Compound  Space group  System  measured  Method  Result
Cd2SbAs  Pca21  (001) surface  -  r2SCAN+rVV10  E_surf 0.55 J/m2
SrSeO3  P21/m  -  SrSeO3 (phase not stated): formation enthalpy -250.4 kcal/mol, or -2.172 eV/atom (298 K)  r2SCAN+rVV10  formation energy from the elements -2.11 eV per atom
K2OsO4  No. 38  -  -  r2SCAN+rVV10  formation energy from the elements -1.60 eV per atom
Hf2B2N  No. 187  -  -  r2SCAN  shear modulus μ 219 GPa; tensile modulus 514 GPa